Simulation summary

Nb<sub>2</sub>FeGa<sub>3</sub> (P6<sub>3</sub>/mmc), (10-10)-oriented surface, film thickness 8.7 Å by hybrid DFT (HSE06) (remark: doubtful: it includes the strain energy of another functional's geometry) => surface energy per unit area 1.8 J/m²
Sc<sub>2</sub>CuAl (P4/mmm) by LAK => density of electronic states g(E) within roughly 0.4 eV on either side of the Fermi level 0.595 states/eV per atom
Ni<sub>2</sub>AuInSb (P3m1), neutral Ni<sub>i</sub>, cell size N<sub>atoms</sub> = 45 by BLYP => density of electronic states g(E) within roughly 0.4 eV on either side of the Fermi level 0.451 states/eV per atom
Hf2Nb3C5 (C2/m), Zr substituting for Nb (site 2 of 2), 1 in 9 by DFT (PBEsol) => substitution energy E<sub>sub</sub> -0.6 eV
Ti2TaIr, (110) film, about 9 Å thick by DFT (PBEsol) => density of electronic states g(E) within roughly 0.2 eV on either side of the Fermi level 0.960 states/eV per atom
DyTi<sub>2</sub>InGa<sub>3</sub> (Fmm2) by PET-OMat-S (machine-learned potential) => Voigt–Reuss–Hill shear modulus 47.42 GPa, VRH Young's modulus 120.2 GPa, ω<sub>max</sub>(Γ) of the simulation cell 268.3 cm-1, formation energy referenced to the I4/mmm phases of DyTi<sub>2</sub>Ga<sub>4</sub> and DyTi<sub>2</sub>In<sub>4</sub> 22.16 meV/atom, ν<sub>VRH</sub> 0.267, speed of sound (longitudinal, polycrystalline) 4.516 km/s
ordered Ga<sub>0.5</sub>Al<sub>0.5</sub>As<sub>0.5</sub>Sb<sub>0.5</sub> (R3m) by DFT (PBEsol) (remark: without LO-TO splitting) => highest optical phonon frequency at Γ 358 cm-1
BaNb<sub>5</sub>O<sub>8</sub> (P4/m), neutral Nb<sub>i</sub>, cell size N<sub>atoms</sub> = 28 by hybrid DFT (HSE06) => density of electronic states g(E) within roughly 0.4 eV on either side of the Fermi level 0.150 states/eV per atom
TaMoN (P4/nmm), (101)-oriented surface, film thickness 5.7 Å by hybrid DFT (HSE06) (remark: doubtful: it includes the strain energy of another functional's geometry) => surface energy per unit area 3.6 J/m²
BeAg2SiSe4 (I-4) by HLE17 => effective mass of electrons 0.22 m_0
Sr<sub>2</sub>Mg<sub>4</sub>Sn<sub>3</sub>Bi (P-4m2), neutral V<sub>Mg</sub> (site 2 of 3), 30 atoms per supercell, pure elements as reference by DFT (r2SCAN) => E<sub>form</sub> 1.7 eV
MgZn<sub>2</sub>O<sub>3</sub> (P-3m1), (11-20)-oriented surface, film thickness 7.5 Å by OFR2 => conduction band minimum below the vacuum level 4.3 eV